Calculated properties

When a surface Ti atom (bonded to 5 N, and to O of the adsorbate; 0.1 Å below the adsorbate-free surface's top heavy atom; one of 2 alike) beside intact adsorbed acetylacetone (enol) on bare TiN(100) (coverage 0.86 per nm²) is calculated with r2SCAN+rVV10, the shortest bond length Ti-N is 2.08 Å, the longest bond length Ti-N is 2.13 Å and the bond length Ti-O (to the adsorbate) is 2.16 Å.